## α-Al2O3 [R-3c], Ca on Al's site next to F on O's site, charge +2, spin 1, about C1 symmetry
HSE06 results
total spin-up minus spin-down population of the Al atoms: -0.03 electrons
total spin-up minus spin-down population of the Ca atoms: 0.03 electrons
total spin-up minus spin-down population of the F atoms: 0.00 electrons
total spin-up minus spin-down population of the O atoms: 2.00 electrons